compound; space group; functional; electron effective mass m* [m_0]
Mg₃PbSe₄; I4̄2m; LDA; 0.48